{"formula": "low quartz (silicon(IV) oxide)", "case": "Ga–N complex (Ga_Si–N_O), charge -1, spin 1/2, about C1 symmetry, nucleus: O with 2 Si at 1.60 to 1.63 Å, 2.81 Å from the atom with the most spin", "xc": "DD-PBE0 on HSE06 geometries", "isotropic ¹⁷O HFCC [MHz]": 1.43, "anisotropic part b of the ¹⁷O hyperfine interaction (A∥ = a_iso + 2b) [MHz]": -1.01, "¹⁷O quadrupolar coupling constant CQ [MHz]": -5.43, "integrated spin magnetization in the atom's Voronoi volume [electrons]": 0.004}